Calculated properties

Crystal; Space group; System; Theory; Remark; Result
Co(acac)2 + SiH2I2 → Co(acac)I + SiH2IOC(CH3)(CHC(CH3)(O)) (gas phase); -; acac: acetylacetonate; r2SCAN-D4//ωB97X-D3(BJ); not checked against measurements; ΔrH(298 K) 19.0 kJ/mol
a-InGaZnO (In:Ga:Zn = 2:3:1); -; "Ga atom (bonded to 4 O; 3.86 Å from the defect) at an O vacancy (charge +2; the missing O was bonded to 1 In and 2 Ga; nearest metals Ga at 2.0 Å, In at 2.0 Å, Ga at 3.0 Å, Ga at 3.1 Å and Ga at 3.5 Å)"; DFT-r2SCAN; "such values missed their lab check; a learned potential made the glass"; "C_Q (e²qQ/h) of ⁷¹Ga 26.7 MHz; EFG asymmetry parameter η 0.23"
gallium nitride (GaN); -; Li_Ga–Al_Ga complex, charge 0, spin 1, about C1 symmetry, nucleus: Ga with 4 N at 1.92 to 1.94 Å, 1.94 Å from the atom with the most spin; DFT-HSE06; the isotropic part lacks core polarization; "gallium-69 hyperfine parameter along the principal axis of weakest coupling -51.1 MHz; ⁶⁹Ga principal hyperfine coupling constant (second largest in magnitude) -52.7 MHz; ⁶⁹Ga A-tensor eigenvalue of largest magnitude -53.7 MHz"
OH-terminated amorphous SiO2 (4.1 OH nm⁻²); -; "O atom (in C3H9OSi; bonded to C and Si; accepting an H bond from O) of the adsorbed product of the step O-H* + SiHMe(OEt)2 → O-SiHMe(OEt)* + EtOH, adsorbate coverage of 0.69 per nm²"; r2SCAN ΔSCF on r2SCAN+rVV10 geometries; "not checked against measurements; one small patch, and a learned potential made the glass; the surface is metastable, as it has a lower form; the product may have lower forms"; "core-level O 1s binding-energy shift (relative to O bonded to C and Si in gaseous SiHMe(OEt)2) 0.48 eV; initial-state part of the O 1s shift (relative to O bonded to C and Si in gaseous SiHMe(OEt)2) 1.22 eV; final-state (screening) part of the O 1s shift (relative to O bonded to C and Si in gaseous SiHMe(OEt)2) -0.74 eV"
silicon carbide (SiC); P63mc; substitutional Cu on the Si site at the C core of the vacancy Frank partial, 4H polytype, b = 1/4[0001], u = ⟨11-20⟩, stacking-fault plane (0001), lowest-energy core model found, linear defect density 1 per 12.3 Å; DFT-r2SCAN; "this method missed its lab check in Si; the clean core has a lower form, which was corrected for; the core shifts or is rebuilt, so it depends on the defects' spacing"; "defect–dislocation interaction energy, attraction counted as positive, Fermi energy 0.57 eV above the valence band edge 3.53 eV; defect–dislocation interaction energy, attraction counted as positive, Fermi energy 1.74 eV above the valence band edge 2.77 eV"
wurtzite AlN; P63mc; C on N's site next to C on N's site, charge +3, spin 1/2, about Cs symmetry, nucleus: Al with 3 N at 1.85 Å and 1 C at 2.24 Å, 3.15 Å from the atom with the most spin, mean of 2 alike; PBEsol on HSE06 geometries; the isotropic part lacks core polarization; "²⁷Al isotropic hyperfine coupling constant 10.2 MHz; axial part b of the aluminum-27 hyperfine interaction (A∥ = A_iso + 2b) 2.81 MHz"
amorphous indium zinc oxide with an atomic In:Zn ratio of 1:3; -; "O atom (neighbours Zn at 1.95 Å (which has 5 O), Zn at 2.00 Å (4 O), In at 2.11 Å (5 O), In at 2.28 Å (5 O); 3.44 Å from the defect) at an O vacancy holding one H (charge -1; as H on metal; the missing O was bonded to 1 In and 3 Zn; nearest metals Zn at 1.9 Å, Zn at 2.0 Å, Zn at 2.1 Å, In at 2.2 Å and Zn at 3.1 Å)"; LAK on r2SCAN geometries; "such values missed their lab check; a learned potential made the glass; it may ionize in a larger cell; metals trap two of the electrons, and in HSE06 such forms are almost never as stable as charge +1"; "¹⁷O quadrupolar coupling constant C_Q 1.81 MHz; EFG asymmetry parameter η 0.31"
Rh_Si defect 5.0 Å beneath the Si/Ti-terminated (210) surface of TiSi; -; axes labelled so that b < c < a; RPBE on rescaled rev-vdW-DF2 geometries; the same calculation in rev-vdW-DF2 missed its lab check on pure metals; ΔE_sub (Rh from Rh(s), Si to Si(s)) 0.85 eV
monoclinic HfO2(010) between W(110) electrodes with 5.6 more O per nm²; -; "W atom (bonded to 1 H at 1.87 Å and 10 W at 2.61 to 3.27 Å; bonded to the added H; in the electrode's outer plane) at H on O's site (1.8 Å into the monoclinic HfO2(010) from the electrode's outer plane) in a stack"; PBEsol ΔSCF on r2SCAN geometries; "atoms' shifts narrowly missed their lab check; one small model of the interface; includes a wider rearrangement of the stack"; "W 4f7/2 core-electron binding energy (CEBE) from the Fermi level, with one-line calibration to experiment 30.81 eV; W 4f core-level shift (CLS) referenced to the mean binding energy within the electrode in the absence of the defect -0.33 eV; W 4f initial-state shift with respect to the average binding energy in the electrode interior of the defect-free stack -0.16 eV; final-state (FS) part of the tungsten 4f photoemission shift from the average line inside the electrode before the defect is introduced -0.17 eV"
amorphous indium zinc oxide with an atomic In:Zn ratio of 1:1; -; "O atom (bonded to 4 In; 2.83 Å from the defect) at an O vacancy (charge +2; the missing O was bonded to 2 In and 2 Zn; nearest metals Zn at 2.1 Å, In at 2.3 Å, Zn at 2.5 Å, In at 3.0 Å and In at 3.6 Å)"; DFT-r2SCAN; "such values missed their lab check; a learned potential made the glass; includes a lasting rearrangement of the glass"; "¹⁷O quadrupolar coupling constant C_Q -1.34 MHz; EFG asymmetry parameter η 0.87"
amorphous gallium zinc oxide with an atomic Ga:Zn ratio of 5:1; -; O atom (bonded to 3 Ga at 1.91 to 2.07 Å), quenched, defect-free, sample ID 6; HSE06 on r2SCAN geometries; "such values missed their lab check; a learned potential made the glass"; ¹⁷O quadrupolar coupling constant C_Q 4.88 MHz
Al2O3 on (001) silicon; -; "O vacancy (charge 0; 6.7 Å into the amorphous Al2O3 from the interface; nearest its centre are Al at 1.6 Å, Al at 1.6 Å and O at 2.4 Å) in a stack"; PBEsol on HSE06 geometries; "atoms' shifts narrowly missed their lab check; one small model of the interface; includes a wider rearrangement of the stack"; "defect-induced initial-state Al 2p binding-energy shift for one atom 1.6 Å from the defect center (lower-valued of 2 site types at that distance) -0.68 eV; defect-induced ΔEB(Al 2p) (initial state, one atom 1.6 Å from the defect center, higher of 2 distinct values there) -0.31 eV; O 1s ΔBE due to the defect (initial state, single atom, r = 2.4 Å from the defect centre) 0.08 eV; O 1s ΔBE due to the defect (initial state, single atom, r = 2.5 Å from the defect centre) 0.46 eV; defect-induced initial-state O 1s binding-energy shift for one atom 2.7 Å from the defect center (lower-valued of 2 site types at that distance) -0.01 eV; defect-induced ΔEB(O 1s) (initial state, one atom 2.7 Å from the defect center, higher of 2 distinct values there) 0.72 eV"